[r2SCAN] IrW4B4 [C2/m]: magnetic moment per atom = 0.00 μB/atom